Calculated properties

[r²SCAN (our DFT code, on VASP's structure, spin orbit: False)] Sb-on-Si defect in atomic layer 4 (site 1, next to 4 Si atoms) of the Si/amorphous Mo0.33Si0.67 junction, sample 2: segregation energy E_seg from the bulk = -0.5 eV, change in electron Schottky barrier height = -0.747 eV